Formula	Method	Theoretical minimum vertical gap between the valence and conduction bands [eV]	lab value
cadmium silicon phosphide chalcopyrite	hybrid DFT (HSE06)	2.02	smallest direct gap 2.65 eV (chalcopyrite, 293 K, thermoreflectance)